DFT results

| compound | space group | case | theory | remark | result | observed |
|---|---|---|---|---|---|---|
| diamond cubic Si | Fd-3m | (001) surface, 13.7 Å film, hydrogen-capped | vdW-DF-cx | doubtful: it includes the strain energy of another functional's geometry | excess energy per unit surface area vs. the bulk and free H2 molecules 0.600 J m⁻² | - |
| GeBi2Te4 | R-3m, no. 166 | isolated sheet, 1L | HSE03 | - | calculated minimum vertical band gap 1.372 eV | bulk GeBi2Te4 (R-3m): band gap = 0.23 eV |
| InGaSSe | - | Br(S) defect in a sheet, 1 in every 9 substituted | DFT-PBEsol | - | lattice parameter a 3.822 angstrom; separation of the outermost nuclei along the surface normal 5.037 angstrom; average nearest-neighbor distance at the 3-coordinate dopant site 2.694 angstrom; ΔA_atom/A_atom 2.423 % | - |
| PtPdGe2 | Pmn2_1, no. 31 | (100) surface plane, 3.7 Å slab | DFT-PBE | - | surface energy γ 0.76 J m⁻² | - |
| SnCuO2 | P4mm, no. 99 | isolated sheet, number of layers: 2 | LDA+U | doubtful | electronic DOS in a window of about ±0.2 eV centered on the Fermi energy 0.376 states/eV per atom | - |
| Al2Cu | - | (100) film, about 13 Å thick | DFT-PBE | - | work function φ 4.24 eV | - |
| anti-K2NiF4-type Sr4Sb2O | - | (100) surface plane, 9.9 Å slab | HSE06@PBE | - | calculated E_gap 0.89 eV | - |
| AlN | Fm-3m | (001) surface, 22.2 Å film | HSE06+D3(BJ) | - | CBM depth below vacuum 1.02 eV | AlN (phase not stated): electron affinity = 1.9 eV (clean surface, approximate) |